Computed values

r²SCAN gives CaB6O10 [P2_1/c] an average on-site harmonic force constant for calcium of 133 N/m, an average on-site harmonic force constant for boron of 623 N/m and an average on-site harmonic force constant for oxygen of 456 N/m.